[PET-OMAD-S (machine-learned potential)] ilmenite-type lithium metaarsenate, biaxial ε∥ = +0.8%, (0001) plane: strain energy = 1.473 meV per atom, mean biaxial stress (tension positive) = 3.012 GPa
[GGA-PBEsol] TaWS2Se2, freestanding sheet, +1.6% in-plane uniaxial strain perpendicular to the shortest lattice vector, other dimensions fixed (remark: doubtful): workfunction = 5.6 eV